Calculated properties

r2SCAN+rVV10 run on Rb2PbThSe4 (P2/m) finished: stiffness matrix element C44 = 23.1 GPa, stiffness matrix element C55 = 22.2 GPa, stiffness matrix element C66 = 23.4 GPa, stiffness matrix element C15 = -9.1 GPa, stiffness matrix element C25 = 10.3 GPa, stiffness matrix element C35 = -0.5 GPa
r²SCAN run on SrAlRuO6 (P312) finished: stiffness matrix element C11 = 215 GPa, stiffness matrix element C12 = 113 GPa, stiffness matrix element C13 = 55.7 GPa, stiffness matrix element C33 = 110 GPa, stiffness matrix element C44 = 37.4 GPa, stiffness matrix element C15 = -21.8 GPa
r²SCAN run on TmIrGe (Pnma) finished: stiffness matrix element C11 = 238 GPa, stiffness matrix element C12 = 75.6 GPa, stiffness matrix element C13 = 114 GPa, stiffness matrix element C22 = 256 GPa, stiffness matrix element C23 = 141 GPa, stiffness matrix element C33 = 243 GPa
r²SCAN run on ScFeZn (Imma) finished: stiffness matrix element C44 = 59.5 GPa, stiffness matrix element C55 = 51.7 GPa, stiffness matrix element C66 = 34.3 GPa
r2SCAN+rVV10 run on SnTe2Se6 (C2/m) finished: stiffness matrix element C44 = 17.3 GPa, stiffness matrix element C55 = 22.0 GPa, stiffness matrix element C66 = 20.3 GPa, stiffness matrix element C15 = 9.7 GPa, stiffness matrix element C25 = 6.6 GPa, stiffness matrix element C35 = 15.2 GPa
r²SCAN run on Ca2Au3Si (Cm) finished: stiffness matrix element C46 = 6.3 GPa
r²SCAN run on Ti2S (Pnnm) finished: stiffness matrix element C11 = 291 GPa, stiffness matrix element C12 = 84.4 GPa, stiffness matrix element C13 = 93.7 GPa, stiffness matrix element C22 = 270 GPa, stiffness matrix element C23 = 113 GPa, stiffness matrix element C33 = 268 GPa
r²SCAN run on La2Ga3Sn3 (Pmmm) finished: stiffness matrix element C44 = 34.1 GPa, stiffness matrix element C55 = 36.9 GPa, stiffness matrix element C66 = 38.2 GPa
r2SCAN+rVV10 run on BaLaAuSe3 (P21/m) finished: stiffness matrix element C11 = 58.8 GPa, stiffness matrix element C12 = 32.5 GPa, stiffness matrix element C13 = 32.2 GPa, stiffness matrix element C22 = 96.9 GPa, stiffness matrix element C23 = 27.0 GPa, stiffness matrix element C33 = 79.0 GPa
r²SCAN run on Zr6SnC (R-3) finished: stiffness matrix element C15 = -9.4 GPa
r²SCAN run on Pd3Zn4 (R-3m) finished: stiffness matrix element C11 = 188 GPa, stiffness matrix element C12 = 114 GPa, stiffness matrix element C13 = 94.4 GPa, stiffness matrix element C33 = 171 GPa, stiffness matrix element C44 = 8.9 GPa, stiffness matrix element C14 = -3.4 GPa
r²SCAN run on Ca2SnO4 (Pbam) finished: stiffness matrix element C11 = 260 GPa, stiffness matrix element C12 = 90.0 GPa, stiffness matrix element C13 = 60.7 GPa, stiffness matrix element C22 = 185 GPa, stiffness matrix element C23 = 92.9 GPa, stiffness matrix element C33 = 266 GPa
r2SCAN+rVV10 run on ordered SrAg2Sb1.5As0.5 (P-4m2) finished: stiffness matrix element C11 = 83.2 GPa, stiffness matrix element C12 = 53.1 GPa, stiffness matrix element C13 = 51.7 GPa, stiffness matrix element C33 = 101 GPa, stiffness matrix element C44 = 18.2 GPa, stiffness matrix element C66 = 19.1 GPa
r²SCAN run on Bi6IrO12 (R-3) finished: stiffness matrix element C11 = 108 GPa, stiffness matrix element C12 = 53.3 GPa, stiffness matrix element C13 = 47.1 GPa, stiffness matrix element C33 = 192 GPa, stiffness matrix element C44 = 25.5 GPa, stiffness matrix element C14 = 14.8 GPa
r²SCAN run on Ti3CuGa2 (Cmmm) finished: stiffness matrix element C44 = 107 GPa, stiffness matrix element C55 = 110 GPa, stiffness matrix element C66 = 82.6 GPa
r²SCAN run on alumotantite (AlTaO4) finished: stiffness matrix element C44 = 137 GPa, stiffness matrix element C55 = 222 GPa, stiffness matrix element C66 = 130 GPa